{"compound": "triclinic Ca3C3Se", "space_group": "P1", "method": "r²SCAN", "hydrostatic bulk modulus [GPa]": 52.7}
{"compound": "cubic RhRuTiHf", "space_group": "F-43m", "method": "r²SCAN", "wavelength (dip in reflectance) [nm]": 580, "reflectance (dip in reflectance) [%]": 42}
{"compound": "CsMnCl3·2H2O", "space_group": "Pcca", "method": "r2SCAN+U", "bulk modulus [GPa]": 19}
{"compound": "tetragonal Au2AgSc3", "space_group": "P4/mmm", "method": "r²SCAN", "width of hyperbolic range [eV]": 0.00, "mean interband ε2 from 800 to 2500 nm": 17}
{"compound": "V6AlAs", "space_group": "Pm-3", "method": "r2SCAN + spin-orbit coupling", "spin magnetisation [T]": 0.14}
{"compound": "monoclinic C6H10N3O11P2Tb", "space_group": "C2/c", "method": "r2SCAN+rVV10 shifted to the HSE06 gap", "remark": "4f levels left out", "onset of direct absorption at 1 per μm [eV]": 4.98, "theoretical onset above band gap [eV]": 0.06, "onset of direct absorption at 10 per μm [eV]": 6.17, "direct absorption at 589 nm [per μm]": 0.00, "efficiency of an ideal solar cell 0.5 μm thick by direct absorption [%]": 0.0}
{"compound": "orthorhombic SnCdAg2Se2S2", "space_group": "Fmm2", "method": "HSE06", "theoretical band gap [eV]": 0.9}
{"compound": "trigonal Sn2Ti2K2O7", "space_group": "P-3m1", "method": "r2SCAN shifted to the HSE06 gap", "refractive index at long wavelengths": 1.96, "electronic permittivity": 3.86, "refractive index at 589 nm": 2.05, "birefringence at long wavelengths": 0.136, "birefringence at 589 nm": 0.182, "Abbe number": 15}
{"compound": "shandite-type Pb2Pd3S2", "method": "HSE06", "theoretical band gap with spin-orbit coupling [eV]": 0.00}
{"compound": "tetragonal Al2InAg2", "space_group": "P4/mbm", "method": "r²SCAN", "states at the Fermi level [per eV per atom]": 0.28}
{"compound": "monoclinic Np2CaBa3O9", "space_group": "C2", "system": "237Np Mössbauer spectrum", "method": "r²SCAN", "isomer shift against NpAl2 (Np) [mm/s]": -39}
{"compound": "Bi6AuO12", "space_group": "R-3", "method": "r²SCAN", "electrons per atom (filled shells, O 2p)": 5.0, "band centre from the Fermi level (filled shells, O 2p) [eV]": -2.71}